Computed values

[HSE06+D3] GaCs6Sb3 [P6_3/mmc]: theoretical VBM–CBM gap = 0.29 eV
[HSE] PbGe5O12 [P2]: theoretical VBM–CBM gap = 2.54 eV